## freestanding Hf0.5Zr0.5O2 membrane with (011) faces and 8 cation layers, derived from the polar oIII polymorph (Pca2_1), bare slab strained biaxially to +1.5%, with c as the polar axis and Hf planes alternating with Zr planes
HSE06 on r2SCAN+rVV10 geometries results
remark: not checked against measurements
bulk energy change from the unstrained monoclinic (P21/c) phase to the parent crystal at the slab's strain: 83.2 meV per cation